DFT results

Calculations on Ca2Y2CAs2 (space group P-6m2) with GGA-PBEsol yield a cell length a of 4.157 Å, a unit cell dimension c of 11.76 Å, a mass density of 3.961 g/cm^3, a mean nearest-neighbour (NN) spacing of 2.658 Å and a shortest interatomic contact of 2.400 Å.
With rev-vdW-DF2, we obtain for WTaTe4 (space group P-6m2) a cell length a of 3.604 Å and a unit cell dimension c of 13.98 Å.